DFT results

With r2SCAN+rVV10, we obtain for the etch step (*O)SiF3 + HF(g) + MeOH(g) → *OH + CH3OH(g) + SiF4(g) (HF breaking the last Si-O back bond, with MeOH as the proton's relay; once the site has reacted with 2 HF) on α-cristobalite SiO₂(101) slab terminated by 4.9 single Si–OH groups per nm² of surface (1.63 nm² cell) a d(O–H) of the new bond in the product of 0.96 Å.